{"compound": "HfO2(-111) (monoclinic, hydroxylated, terminal OH 2.3/nm², bridging OH 2.3/nm²)", "system": "band of the Al-O stretch of OH bonded to Al and Hf (mixed with the rock of CH2 bonded to Al and C; one mode per cell) at the reacting site after the step O-H* + AlEt3 → O-AlEt2* + C2H6, supercell cross-section 1.3 nm²", "method": "rev-vdW-DF2", "remark": "such values missed their lab check in r2SCAN+rVV10; the product may have lower forms", "harmonic wavenumber [cm-1]": 598}
{"compound": "diamond (carbon)", "system": "Zr(C) center, charge +1, spin 1/2, about Cs symmetry, nucleus: C with 4 C at 1.51 to 1.55 Å, 2.21 Å from the atom with the most spin, mean of 2 alike", "method": "HSE06", "isotropic ¹³C hyperfine coupling a [MHz]": 26.3, "axial ¹³C hyperfine coupling b (A∥ = a + 2b) [MHz]": 4.62, "net spin on the atom (in its Voronoi cell) [electrons]": 0.035, "net s spin on the atom (in its PAW sphere) [electrons]": 0.004, "net p spin on the atom (in its PAW sphere) [electrons]": 0.022}
{"compound": "RP-structured Ca4Hf3O10", "system": "(001)-oriented film under 0% biaxial strain, space group P21/c, axes of the ideal Ruddlesden-Popper cell with a ≤ b, single domain, 0 K, constant strain", "method": "PBEsol", "remark": "not checked against measurements; the Ruddlesden-Popper cell can't hold tilts that may lower it", "permittivity between fields of ±1 MV/cm (normal to the film)": 23.9, "polarization induced by 1 MV/cm (normal to the film) [μC/cm²]": 2.03, "energy density stored at 1 MV/cm (normal to the film) [J/cm³]": 1.01}
{"compound": "the reaction AlH(CH3)2* → AlH(CH3)* + CH3* on Al-terminated Al3Ta(110) precovered with 3.6 N(CH3)2 per nm²", "system": "1.4 nm² cell", "method": "rev-vdW-DF2", "remark": "this method puts whole depositions too far uphill; an adsorbed state may be short-lived", "reaction energy (each species adsorbed separately) [eV]": -0.58}
{"compound": "Si_2O≡Si dangling bond near the Si(001)/HfSiO4 interface", "system": "0.7 Å into the Si from interface 1, the upper (001) face of Si against HfSiO4, total charge -1, reaction: Si-H + H in a bond of the channel → bare Si + H2", "method": "HSE06", "remark": "one path at one site in one model; the bonds that change differ from those named; the reactants have a lower arrangement; this method missed its lab check", "forward barrier [eV]": 0.92, "reaction energy (final less initial state) [eV]": 0.72}
{"compound": "beryllium-doped tetragonal Hf0.5Zr0.5O2 (space group P42/nmc) with Be on 3.12% of its cation sites and compensating vacancies on 1.56% of its O sites", "system": "0% biaxial strain relative to the polar phase's (111) plane, lowest-energy orientation for this phase, one Zr16Hf15BeO63 SQS cell", "method": "r2SCAN", "remark": "the same calculation in r2SCAN+rVV10 missed its lab check", "energy relative to the polar Pca21 film [meV per formula unit]": 24.4}
{"compound": "gas-phase dissociation La(NEtMe)2(OH) → La(NEtMe)(OH) + NEtMe", "method": "PBE0-D3(BJ)//ωB97X-D3(BJ)", "remark": "not checked against measurements", "bond dissociation energy at 0 K [eV]": 3.22}
{"compound": "α-cristobalite SiO2(101) with 4.9 single silanols per nm²", "system": "band of the antisymmetric W-F stretch of F bonded to W (mixed with the motion of the slab's own bonds; the higher in wavenumber of 2 such; 2 modes per cell) at the reacting site after the step O-SiMe3* + WF6 → O-WF5* + SiMe3F (earlier: SiMe3(NMe2) binds at O-H and loses NMe2 as HNMe2), 1.6 nm² cell", "method": "PBEsol", "remark": "the product may have lower forms", "mean length of the stretching bonds [Å]": 1.851}
{"compound": "interstitial O near the interface of Al2O3 on Al0.25Ga0.75N(0001)", "system": "5.9 Å into the Al0.25Ga0.75N from interface 1, the Ga face, (0001), of Al0.25Ga0.75N against Al2O3, bonded to 1 Al + 3 Ga at charge +2, bonded to 1 Al + 2 Ga at charge -2", "method": "TASK", "remark": "one site in one model; its depth differs with its charge; the same calculation in HSE06 missed its lab check", "transition level above valence band of Al0.25Ga0.75N (0/-2) [eV]": 2.48}
{"compound": "the reaction H2O* + F* → HF* + OH* on Mo(321) precovered with 10.8 F per nm²", "system": "1.11 nm² cell", "method": "harmonic transition-state theory on optB88-vdW//rev-vdW-DF2", "remark": "the same calculation in rev-vdW-DF2 missed its lab check on clean surfaces' barriers", "log10 of the forward rate constant in s⁻¹ (200 °C, per site at unit coverages)": 9.1, "log10 of the forward rate constant in s⁻¹ (300 °C, per site at unit coverages)": 9.4, "log10 of the forward rate constant in s⁻¹ (400 °C, per site at unit coverages)": 9.7, "log10 of the backward rate constant in s⁻¹ (300 °C, per site at unit coverages)": 8.6}
{"compound": "ordered GeSe0.25S0.75", "space_group": "P-1", "system": "Ca(Ge) center, alloy with ordered site occupancy, 2i crystallographic site with 3 adjacent sulfur atoms, 2.44 Å away on average", "method": "r2SCAN+rVV10", "distance from the Ca atom to its nearest neighbour, S (charge 0) [Å]": 2.79, "displacement of the Ca atom from the lattice site (charge 0) [Å]": 0.42}
{"compound": "the reaction Pt(acac)2(g) + 19 O3(g) → Pt(s) + 6 CO2(g) + 4 CO(g) + 19 O2(g) + 7 H2O(g)", "system": "acac: acetylacetonate", "method": "CCSD(T) with measured sublimation enthalpies", "reaction enthalpy at 298 K [eV]": -70.03}
{"compound": "β-gallia", "system": "In(Ga)–O(i) center, charge -2, on the O site with 3 Ga at 1.84 to 1.94 Å and the Ga site with 6 O at 1.94 to 2.07 Å, atom: Ga with 5 O at 1.88 to 1.94 Å, 1.9 Å from the defect", "method": "HSE06 ΔSCF on r2SCAN geometries", "remark": "such values missed their lab check, which had only other elements", "core-level Ga 2p binding-energy shift (relative to the same site in the perfect crystal) [eV]": -1.14, "core-level Ga 2p binding-energy shift (relative to the mean over Ga's sites in the perfect crystal) [eV]": -1.10}
{"compound": "gas-phase ligand exchange between RhH2F4 and BH3 to form RhH3F3 and BH2F", "method": "ωB97X-D3(BJ)", "B-F distance (new bond in the second product) [Å]": 1.32, "B-F Mayer bond order (new bond in the second product)": 1.21, "Hirshfeld charge on the B in the second product [e]": 0.26}
{"compound": "amorphous Ga-Zn-O with Ga:Zn = 1:5", "system": "O atom (bonded to 2 Ga and 1 Zn; 3.27 Å from the defect) at interstitial H (charge +1; as a hydroxyl; nearest metals Zn at 2.4 Å, Zn at 2.4 Å, Zn at 2.5 Å, Zn at 2.5 Å and Zn at 2.7 Å)", "method": "r2SCAN", "remark": "not checked against measurements; a learned potential made the glass; without the cell's charged background, about 0.2 eV higher per unit of positive charge; with the core hole its sign may differ", "initial-state O 1s binding-energy shift (relative to its element's mean in the defect-free film) [eV]": 0.10, "initial-state O 1s binding-energy shift (relative to the same atom without the defect) [eV]": 0.08}
{"compound": "rutile SnO2, clean (110) surface", "system": "ordered monolayer of the phosphonic acid C6H6F9O3P (R-PO(OH)2 → RPO3H* + H*, R = 1H,1H,2H,2H-perfluorohexyl, H* on a surface anion)", "method": "rev-vdW-DF2", "remark": "this kind of calculation missed its lab check; sensitive to the slab's thickness; at one density or more, a proton has passed between the heads, so the equation gives their average form; at one density or more, protons moved, so the layer isn't quite the equation's product", "packing density with the lowest energy per molecule (out of 1.86, 2.33 and 3.11) [molecules/nm²]": 1.86}
{"compound": "InP", "space_group": "F-43m", "system": "Sb on P's site at the P core of the 30° Shockley partial, Burgers vector 1/6⟨112⟩, line along ⟨110⟩, glide plane (111), core structure: glide set, with its core atoms paired along the line, one defect per 16.7 Å of line", "method": "r2SCAN", "distance from Sb to its nearest atom (at the core, charge 0) [Å]": 2.78, "Löwdin charge of Sb (at the core, charge 0) [e]": -0.04, "distance of its best site from the core's centre (charge 0) [Å]": 3.6, "excess Voronoi volume of its best site in the clean core (charge 0) [%]": 5.9}
{"compound": "3C-SiC(001)-2×1:H", "system": "neutral As atom on Si's site, periodic surface cell, 1.52 nm²", "method": "RPBE//r2SCAN+rVV10", "remark": "r2SCAN+rVV10 missed its lab check; a carrier lies partly on the slab's underside", "segregation energy from the ninth atomic layer to the top atomic layer (negative if favourable) [eV]": -0.53, "segregation energy from the ninth atomic layer to the third atomic layer (between the dimer rows) (negative if favourable) [eV]": 0.20, "segregation energy from the ninth atomic layer to the third atomic layer (under a dimer row) (negative if favourable) [eV]": 0.31, "segregation energy from the ninth atomic layer to the top atomic layer, with that site's H gone to the gas as ½ H2 (negative if favourable) [eV]": -2.43}
{"compound": "all-amorphous ZrO2-on-Al2O3 stack", "system": "O atom (bonded to 3 Al at 1.73 to 1.87 Å; 2.7 Å from the defect's centre; 5.7 Å into the amorphous Al2O3 from the interface) at an O vacancy (charge 0; 4.2 Å into the amorphous Al2O3 from the interface) in a stack", "method": "HSE06", "remark": "one small model of the interface", "intrinsic-atomic-orbital (IAO) charge of O (ground state) [e]": -0.91}
{"compound": "gallium(III) nitride", "system": "B(Ga)–In(Ga) center, charge +1, spin 1/2, about C1 symmetry, nucleus: In with 4 N at 2.09 to 2.16 Å, part of the defect, 3.83 Å from the atom with the most spin", "method": "PBEsol on HSE06 geometries", "remark": "the isotropic part lacks core polarization", "isotropic ¹¹⁵In hyperfine coupling a [MHz]": -6.22, "axial ¹¹⁵In hyperfine coupling b (A∥ = a + 2b) [MHz]": -0.02}
{"compound": "Si(100)-(2×1) with a monolayer of hydrogen (one H on every dimerized Si)", "system": "reaction Si-H* + Mg(EtCp)2 → Si-Mg(EtCp)* + EtCpH (ligand exchange on a hydrogen-ended surface), slab area 1.18 nm² per cell", "method": "r2SCAN+rVV10", "length of the new Mg-Si bond in the product [Å]": 2.54}
{"compound": "ordered AlSb0.5As0.5", "space_group": "P-4m2", "system": "S(Sb) center, ordered alloy, under the most favorable growth conditions for the defect, Δμ_S = -2.1 eV and Δμ_Sb = -0.48 eV relative to the elemental phases", "method": "r2SCAN+rVV10 with HSE06 band edges", "remark": "not checked against measurements", "formation energy with Fermi level at valence band top (charge +1) [eV]": -0.25, "formation energy with Fermi level at valence band top (charge -1) [eV]": 2.56, "formation energy with Fermi level in mid gap [eV]": 0.42}
{"compound": "aluminium nitride", "system": "Pd(Al) center, N↑ − N↓ equivalent to 2 μB at q = +1 and 3 μB at q = 0", "method": "DD-r2SCAN", "remark": "such barriers missed their lab check, and real ones can be far lower", "classical capture barrier from the configuration-coordinate curves (hole capture at charge 0) [eV]": 0.34, "Marcus capture barrier (hole capture at charge 0) [eV]": 0.23}
{"compound": "reaction Pt(CH3)2(CO)2* → Pt(CH3)2(CO)* + CO* on Si-terminated PtSi(011) (axes b < a < c) precovered with 3.8 N(CH3)2 per nm²", "system": "cell cross-section 1.58 nm^2", "method": "rev-vdW-DF2", "Pt-C distance in the transition state (breaking bond) [Å]": 3.02, "magnitude of the transition state's imaginary frequency (rigid slab) [cm-1]": 71, "net Bader charge on the adsorbate in the transition state [e]": -1.01, "zero-point correction to the forward barrier [eV]": -0.06}